First-principles data

| Crystal | System | Theory | Remark | Result |
|---|---|---|---|---|
| adsorbed acetylacetonato complex AlH2(acac) on Co(0001) | acac: acetylacetonate | RPBE//rev-vdW-DF2 | the same calculation in rev-vdW-DF2 missed its lab check; some starts fell apart, so it may be short-lived | adsorption energy ΔE_ads (exothermic negative) 0.18 eV; ΔEf [Al(s), CH4(g), H2O(g), H2(g) reference] 5.37 eV |
| amorphous GaZnO_x (Ga/Zn = 5/1) | O atom (bonded to 2 Ga and 1 Zn; 3.90 Å from the defect) at an O vacancy holding two H (charge +2; as one H on metal and a hydroxyl; the missing O was bonded to 2 Ga and 1 Zn; nearest metals Ga at 1.8 Å, Ga at 2.1 Å, Zn at 2.5 Å, Ga at 2.9 Å and Ga at 3.1 Å) | DFT (r2SCAN) | such values missed their lab check; a learned potential made the glass | oxygen-17 quadrupolar coupling C_Q 5.40 MHz; quadrupolar asymmetry parameter ηQ 0.52 |
| reactant complex of the gas-phase abstraction Rh(EtCp)(cod) + OH → Rh(cyclo[C(CH2CH2)CHCHCHCH])(cod) + H2O | doublet; cod: 1,5-cyclooctadiene | r²SCAN-D4//ωB97X-D3(BJ) | not checked against measurements | H − H(separated reactants) at 298 K -83.3 kJ/mol |
| β-Si3N4(0001) with 6.0 NH2 and 6.0 NH per nm² | band of the bend of NH bonded to two Si (the lower in wavenumber of 2 such; 3 modes per cell) at the reacting site before the step N-H* + HfBr4 → N-HfBr3* + HBr, 1.5 nm² cell | r²SCAN+rVV10 | - | band composition (share of the assigned motion) 71 % |
| a shorted capacitor of polar (Pca21) HfO2 (001) between W(110) electrodes | 8 cation planes thick, bcc W strained to fit the film, abrupt single-domain model, polarization counted from cubic fluorite, with 1/2 O removed and 1/2 N added for each outermost cation at its top interface, at the bottom electrode | TASK on r²SCAN+rVV10 geometries | the same calculation in r2SCAN+rVV10 missed its lab check; includes any change in the interface's bonding | electron barrier change ΔΦn upon polarization switching (away from the electrode minus toward it) -0.69 eV |
| diamond(111), with one H on each top C atom, after adsorbing 13.7 H per nm² | 0.88 nm² cell | HSE06//r²SCAN+rVV10 | a rebuilt layer, which a real surface needn't reach; r2SCAN+rVV10 missed its lab check on level shifts | valence band maximum of the slab's upper half relative to vacuum -4.22 eV; conduction band minimum of the slab's upper half relative to vacuum -2.29 eV |
| unsupported (-111) nanosheet comprising 6 cationic layers of m-ZrO2 (P21/c) | with 2 H2O taken up on each face, doped with 1 Al for Zr and 1 interstitial H per 44 Å² cell, dopants in the middle layers | r²SCAN+rVV10 | not checked against measurements | average bond-vector change from doping in the 1-from-surface cation layer, both-face mean 0.04 Å; average bond-vector change from doping in the 2-from-surface cation layer, both-face mean 0.06 Å; average bond-vector change from doping in the 3-from-surface cation layer, both-face mean 0.17 Å |
| a shorted capacitor of wurtzite Zn0.67Mg0.33O (0001) between C-ended TaC(111) electrodes | 8 cation planes thick, ordered alloy with zigzag chains of the rarer cation, rock-salt TaC strained to fit the film, abrupt single-domain model | r²SCAN+rVV10 | not checked against measurements; a band edge is near the Fermi level in r2SCAN+rVV10, so carriers may spill into the film | zero-field Pz of the mid-film structure (layered hexagonal reference) 87.4 μC cm⁻²; electric displacement D at the film center 91.3 μC cm⁻² |